Task: estimate the WC result for the (110) facet of zinc-blende Si0.5Ge0.5 in F-43m, no. 216 (11.9 Å slab, dangling bonds saturated with H).
Answer: electron affinity 3.55 eV